First-principles data

Formula; Case; Functional; Remark; ¹⁷O NMR quadrupolar coupling parameter C_Q [MHz]; η (EFG)
a-InGaZnO4 cooled at a rate of 3 × 10¹² K/s; "O atom (bonded to 1 In and 2 Ga; 3.84 Å from the defect) at an O vacancy holding two H (charge +2; as one H on metal and a hydroxyl; the missing O was bonded to 1 In, 1 Ga and 1 Zn; nearest metals In at 2.0 Å, Ga at 2.0 Å, Zn at 2.5 Å, Zn at 2.9 Å and Ga at 2.9 Å)"; r2SCAN; "such values missed their lab check; a learned potential made the glass"; 3.46; 0.43